## wurtzite aluminum monophosphide, (10-10) surface, 13.5 Å film
LAK results
remark: doubtful: it includes the strain energy of another functional's geometry
surface energy: 1.0 J/m2

## FeB-type titanium monosilicide [Pnma, orthorhombic], (100) surface, 6.5 Å film
PET-OMAD-S (machine-learned potential) results
surface energy: 2.5 J/m2

## phenacite-type trigermanium tetranitride, (0001) surface, 4.6 Å film
PET-OMat-S (machine-learned potential) results
surface energy: 2.0 J/m2

## orthorhombic PbSn [Pmma, orthorhombic], (100) surface, 11.8 Å film
PBEsol results
surface energy: 0.5 J/m2

## sphalerite (zinc monosulfide), (110) surface, 15.1 Å film
PBE results
remark: doubtful: it includes the strain energy of another functional's geometry
surface energy: 0.4 J/m2

## monoclinic ordered CdS$_{0.75}$Se$_{0.25}$ [Cm, monoclinic], (010) surface, 6.4 Å film
LDA results
remark: doubtful: it includes the strain energy of another functional's geometry
surface energy: 0.5 J/m2

## monoclinic Na$_2$Bi$_2$S$_3$Te [Cm, monoclinic], (010) surface, 8.3 Å film
LDA results
remark: doubtful: it includes the strain energy of another functional's geometry
surface energy: 0.5 J/m2

## PtNi3Al4 [Cmmm], (100) surface, 11.6 Å film
PBEsol results
surface energy: 2.3 J/m2

## W3Mo2Si10 [C2/m], (100) surface, 8.3 Å film
r2SCAN results
remark: doubtful: it includes the strain energy of another functional's geometry
surface energy: 2.6 J/m2

## Pb5Sb [R32], (10-10) surface, 3.4 Å film
PBEsol results
surface energy: 0.5 J/m2

## orthorhombic ordered Hf$_{0.5}$Zr$_{0.5}$O$_2$ [Pmmn, orthorhombic], (010) surface, 7.1 Å film
PBE results
remark: doubtful: it includes the strain energy of another functional's geometry
surface energy: 1.0 J/m2

## cubic LiGa$_3$ [Pm-3m, cubic], (111) surface, 9.3 Å film
vdW-DF-cx results
remark: doubtful: it includes the strain energy of another functional's geometry
surface energy: 0.7 J/m2

## orthorhombic ordered Mg$_{0.5}$Zn$_{0.5}$O [Cmmm, orthorhombic], (010) surface, 11.7 Å film
rigid-ion Morse (force field) results
surface energy: 2.9 J/m2

## MoSi2-type Au$_2$Al, (001) surface, 13.1 Å film
PET-OMAD-S (machine-learned potential) results
surface energy: 1.4 J/m2

## hexagonal Na3Sb [P63/mmc], (10-10) surface, 4.6 Å film
WC results
remark: doubtful: it includes the strain energy of another functional's geometry
surface energy: 0.5 J/m2

## orthorhombic Cd$_3$SeTe$_2$ [Imm2, orthorhombic], (010) surface, 13.8 Å film
PBEsol results
remark: doubtful: it includes the strain energy of another functional's geometry
surface energy: 0.3 J/m2

## hexagonal SrAuBi [P6$_3$/mmc, hexagonal], (11-20) surface, 9.8 Å film
SevenNet-0 (machine-learned potential) results
surface energy: 0.4 J/m2

## trigonal TaWN$_2$ [P3m1, trigonal], (11-20) surface, 7.6 Å film
PBE results
remark: doubtful: it includes the strain energy of another functional's geometry
surface energy: 1.3 J/m2

## V2AlC MAX phase [P63/mmc], (10-10) surface, 12.6 Å film
PBE results
surface energy: 3.0 J/m2

## AlH3 [R-3c], (11-20) surface, 8.8 Å film
r2SCAN results
remark: doubtful: it includes the strain energy of another functional's geometry
surface energy: 0.7 J/m2

## trigonal tellurium, (10-11) surface, 14.8 Å film
PBE results
surface energy: 0.5 J/m2

## tetragonal FePt$_2$Ni [P4/mmm, tetragonal], (110) surface, 5.8 Å film
PBE results
surface energy: 2.1 J/m2

## rhombohedral La$_2$CCl [R-3m, rhombohedral], (11-20) surface, 5.7 Å film
PBEsol results
surface energy: 1.1 J/m2

## aluminium arsenide, (110) surface, 12.2 Å film
PBE results
surface energy: 0.7 J/m2

## GaAlAsSb [P3m1], (11-20) surface, 6.3 Å film
MACE-MPA-0 (machine-learned potential) results
surface energy: 0.4 J/m2

## tetragonal germanium(IV) oxide, (100) surface, 4.4 Å film
PET-OMat-S (machine-learned potential) results
surface energy: 0.8 J/m2

## palladium, (001) surface, 9.7 Å film
PBEsol results
surface energy: 1.9 J/m2
expt.: Pd (fcc, Fm-3m): mean surface energy 2.1 J/m²

## rhombohedral PbSnSe$_2$ [R-3m, rhombohedral], (11-20) surface, 8.7 Å film
SevenNet-l3i5 (machine-learned potential) results
surface energy: 0.2 J/m2

## L12 MnPt3 [Pm-3m], (111) surface, 11.2 Å film
r2SCAN results
remark: doubtful: it includes the strain energy of another functional's geometry
surface energy: 1.8 J/m2

## tetragonal niobium digermanide [I4/mmm, tetragonal], (001) surface, 12.7 Å film
r2SCAN results
remark: doubtful: it includes the strain energy of another functional's geometry
surface energy: 1.2 J/m2

## cubic indium mononitride [F-43m, cubic], (110) surface, 7.1 Å film
MACE-MPA-0 (machine-learned potential) results
surface energy: 1.3 J/m2

## orthorhombic CoNiSi [Pnma, orthorhombic], (100) surface, 9.8 Å film
PBEsol results
surface energy: 2.6 J/m2